Simulation summary

Sn replacing Ti (Sn_{Ti}) in ordered TiCl1.5I1.5 (Amm2, no. 38) (1-in-8 replacement) was studied in SOGGA (remark: doubtful: the moment doesn't fit the electron count, so bands are partly filled on this k-mesh), where its net spin moment of the cell equals 2.501 μB and its largest spin moment on one atom equals 0.686 μB.